First-principles data

Task: estimate the RPBE//r2SCAN+rVV10 result for the reaction AsH3(g) + Cl* → AsH2* + HCl(g) (exchange with a surface group; the two bonds swap partners) at a surface Ge atom on chlorine-covered germanium (110) surface (1.36 nm² cell) (remark: not checked against measurements; includes the strain of a crowded layer).
Answer: pre-reaction adsorption energy, negative when bound 0.06 eV, reaction energy ΔE, separated reactants → separated products -0.01 eV, reaction energy to the adsorbed product state, referenced to the separated reactants, before desorption 0.01 eV and energy cost of desorbing the gaseous product from the surface -0.03 eV